First-principles data

Formula	Case	Method	Remark	Result
gas-phase reaction [Ga(NHMe)3]2 → 2 Ga(NHMe)3	-	r2SCAN-D4//PBE0-D3(BJ)	not checked against measurements	reaction enthalpy for dissociation at 298 K 167.4 kJ mol⁻¹
gas-phase reaction [InCl2(NH2)]2 → 2 InCl2(NH2)	-	PBE0-D3(BJ)	not checked against measurements	reaction enthalpy for dissociation at 298 K 237.0 kJ mol⁻¹; molar reaction entropy Δ_rS_m at 298 K and 1 bar 219 J/(mol K)
the gas-phase reaction [AlMe2I]2 → 2 AlMe2I	-	ωB97M(2)//PBE0-D3(BJ)	-	reaction enthalpy for dissociation at 298 K 109.6 kJ mol⁻¹
the gas-phase reaction [ZnHI]2 → 2 ZnHI	-	PBE0-D3(BJ)	not checked against measurements	reaction enthalpy for dissociation at 298 K 67.9 kJ mol⁻¹; molar reaction entropy Δ_rS_m at 298 K and 1 bar 133 J/(mol K)
gas-phase reaction [Al(NEtMe)3]2 → 2 Al(NEtMe)3	-	ωB97M(2)//PBE0-D3(BJ)	not checked against measurements	reaction enthalpy for dissociation at 298 K 204.4 kJ mol⁻¹
gas-phase reaction [Ag(NH2)]2 → 2 Ag(NH2)	-	ωB97M-V//PBE0-D3(BJ)	not checked against measurements	reaction enthalpy for dissociation at 298 K 197.7 kJ mol⁻¹; Gibbs energy change on reaction at 298 K and 1 bar 146 kJ mol⁻¹; Gibbs energy change on reaction at 500 K and 1 bar 112 kJ mol⁻¹; Gibbs energy change on reaction at 700 K and 1 bar 78 kJ mol⁻¹
the gas-phase reaction Zr2I8 → 2 ZrI4	-	ωB97M(2)//PBE0-D3(BJ)	not checked against measurements	reaction enthalpy for dissociation at 298 K 40.8 kJ mol⁻¹
gas-phase reaction [MoF5]2 → 2 MoF5	-	PBE0-D3(BJ)	not checked against measurements; a ground state's spin is unsure	reaction enthalpy for dissociation at 298 K 100.1 kJ mol⁻¹; molar reaction entropy Δ_rS_m at 298 K and 1 bar 208 J/(mol K)
gas-phase reaction [Zn(NHMe)2]2 → 2 Zn(NHMe)2	-	CCSD(T)//PBE0-D3(BJ)	not checked against measurements	reaction enthalpy for dissociation at 298 K 162.1 kJ mol⁻¹
gas-phase reaction [ZnHBr]2 → 2 ZnHBr	-	r2SCAN-D4//PBE0-D3(BJ)	not checked against measurements	reaction enthalpy for dissociation at 298 K 73.4 kJ mol⁻¹
gas-phase reaction [WBr5]2 → 2 WBr5	-	PBE0-D3(BJ)	not checked against measurements; a ground state's spin is unsure; spin-orbit coupling is treated only roughly	reaction enthalpy for dissociation at 298 K 65.9 kJ mol⁻¹; molar reaction entropy Δ_rS_m at 298 K and 1 bar 203 J/(mol K)
gas-phase reaction [Sr(Me-amd)2]2 → 2 Sr(Me-amd)2	Me-amd: N,N'-dimethylacetamidinato	r2SCAN-D4//PBE0-D3(BJ)	not checked against measurements	reaction enthalpy for dissociation at 298 K 181.5 kJ mol⁻¹
gas-phase reaction [ZnMe(SH)]2 → 2 ZnMe(SH)	-	ωB97M(2)//PBE0-D3(BJ)	not checked against measurements	reaction enthalpy for dissociation at 298 K 75.2 kJ mol⁻¹
the gas-phase reaction [LiBr]2 → 2 LiBr	-	r2SCAN-D4//PBE0-D3(BJ)	-	reaction enthalpy for dissociation at 298 K 197.3 kJ mol⁻¹
gas-phase reaction [Mg(iBu)2]2 → 2 Mg(iBu)2	-	ωB97M-V//PBE0-D3(BJ)	not checked against measurements	reaction enthalpy for dissociation at 298 K 105.1 kJ mol⁻¹; Gibbs energy change on reaction at 298 K and 1 bar 46 kJ mol⁻¹; Gibbs energy change on reaction at 500 K and 1 bar 5 kJ mol⁻¹; Gibbs energy change on reaction at 700 K and 1 bar -35 kJ mol⁻¹
the gas-phase reaction Ta2I10 → 2 TaI5	-	ωB97M(2)//PBE0-D3(BJ)	not checked against measurements	reaction enthalpy for dissociation at 298 K 85.5 kJ mol⁻¹
gas-phase reaction [Cd(NEtMe)2]2 → 2 Cd(NEtMe)2	-	ωB97M-V//PBE0-D3(BJ)	not checked against measurements	reaction enthalpy for dissociation at 298 K 152.5 kJ mol⁻¹; Gibbs energy change on reaction at 298 K and 1 bar 90 kJ mol⁻¹; Gibbs energy change on reaction at 500 K and 1 bar 45 kJ mol⁻¹; Gibbs energy change on reaction at 700 K and 1 bar 2 kJ mol⁻¹
the gas-phase reaction [MgF2]2 → 2 MgF2	-	CCSD(T)//PBE0-D3(BJ)	not checked against measurements	reaction enthalpy for dissociation at 298 K 253.3 kJ mol⁻¹
gas-phase reaction [Mg(tBu)2]2 → 2 Mg(tBu)2	-	r2SCAN-D4//PBE0-D3(BJ)	not checked against measurements	reaction enthalpy for dissociation at 298 K 130.7 kJ mol⁻¹
the gas-phase reaction [ZnCl(OiPr)]2 → 2 ZnCl(OiPr)	-	CCSD(T)//PBE0-D3(BJ)	not checked against measurements	reaction enthalpy for dissociation at 298 K 208.5 kJ mol⁻¹
gas-phase reaction [Zn(SH)2]2 → 2 Zn(SH)2	-	r2SCAN-D4//PBE0-D3(BJ)	not checked against measurements	reaction enthalpy for dissociation at 298 K 105.9 kJ mol⁻¹
gas-phase reaction [Sn(OMe)4]2 → 2 Sn(OMe)4	-	PBE0-D3(BJ)	not checked against measurements	reaction enthalpy for dissociation at 298 K 137.6 kJ mol⁻¹; molar reaction entropy Δ_rS_m at 298 K and 1 bar 220 J/(mol K)
gas-phase reaction [GaCl2(NMe2)]2 → 2 GaCl2(NMe2)	-	r2SCAN-D4//PBE0-D3(BJ)	not checked against measurements	reaction enthalpy for dissociation at 298 K 233.5 kJ mol⁻¹
gas-phase reaction [Al(NEt2)3]2 → 2 Al(NEt2)3	-	ωB97M(2)//PBE0-D3(BJ)	not checked against measurements	reaction enthalpy for dissociation at 298 K 189.0 kJ mol⁻¹
gas-phase reaction [B(nPr)3]2 → 2 B(nPr)3	-	ωB97M(2)//PBE0-D3(BJ)	not checked against measurements; the dimer is a loose pair	reaction enthalpy for dissociation at 298 K 33.3 kJ mol⁻¹
gas-phase reaction [SrMe2]2 → 2 SrMe2	-	ωB97M(2)//PBE0-D3(BJ)	not checked against measurements	reaction enthalpy for dissociation at 298 K 227.6 kJ mol⁻¹
gas-phase reaction [InMe2(SH)]2 → 2 InMe2(SH)	-	r2SCAN-D4//PBE0-D3(BJ)	not checked against measurements	reaction enthalpy for dissociation at 298 K 141.5 kJ mol⁻¹
the gas-phase reaction Mo2O4I4 → 2 MoO2I2	-	PBE0-D3(BJ)	not checked against measurements	reaction enthalpy for dissociation at 298 K 29.9 kJ mol⁻¹; ΔrS at 298 K, 1 bar 180 J/(mol K)
gas-phase reaction [InMe2(OiPr)]2 → 2 InMe2(OiPr)	-	CCSD(T)//PBE0-D3(BJ)	not checked against measurements	reaction enthalpy for dissociation at 298 K 218.9 kJ mol⁻¹
the gas-phase reaction [Ga(OiPr)]2 → 2 Ga(OiPr)	-	r2SCAN-D4//PBE0-D3(BJ)	not checked against measurements	reaction enthalpy for dissociation at 298 K 126.1 kJ mol⁻¹
gas-phase reaction [AlMe2(OAc)]2 → 2 AlMe2(OAc)	-	PBE0-D3(BJ)	not checked against measurements	reaction enthalpy for dissociation at 298 K 121.1 kJ mol⁻¹; molar reaction entropy Δ_rS_m at 298 K and 1 bar 180 J/(mol K)
the gas-phase reaction [V(NH2)4]2 → 2 V(NH2)4	-	PBE0-D3(BJ)	not checked against measurements; a ground state's spin is unsure	reaction enthalpy for dissociation at 298 K 73.6 kJ mol⁻¹; molar reaction entropy Δ_rS_m at 298 K and 1 bar 201 J/(mol K)